[r2SCAN+rVV10] HI adsorbed on H-terminated Si(111), with one H on each top Si atom, non-dissociative adsorption, θ = 0.87 nm⁻²: net atoms-in-molecules (Bader) charge on the adsorbate = -0.01 e, vacuum level shift ΔE_vac due to adsorption = 0.15 eV
[DFT (r2SCAN)] OsSi [Pm-3m, cubic], silicon-on-osmium-site plus osmium monovacancy pair (remark: this method missed its lab check on diffusion in compounds; its lowest form is 2 × Os vacancy plus Si interstitial; uses lower magnetic states in which it wasn't relaxed): activation barrier for hopping = 3.12 eV, sum of defect formation energy and migration barrier, stoichiometric crystal at 300 °C = 6.51 eV, migration barrier E_m (reference: lowest metastable intermediate on the minimum-energy path) = 2.54 eV, E_sp − E_unrec, saddle point minus unreconstructed defect = 3.05 eV
[r2SCAN on HSE06 geometries] ZnO, vacant oxygen site (Va_O), charge +1, spin 1/2, about C3v symmetry, nucleus: Zn with 4 O at 1.96 to 2.00 Å, 3.17 Å from the atom with the most spin, mean of 6 alike (remark: this charge is never the stable one): C_Q(⁶⁷Zn) = 4.35 MHz, Voronoi spin population of the atom = 0.003 electrons
[r2SCAN + spin-orbit coupling] GaTa4Se8 [F-43m, cubic], geometry optimized at the r²SCAN level: product of bulk resistivity and electron mean free path, ρ₀λ, for constant mean free path = 60.1 ×10⁻¹⁶ Ω m²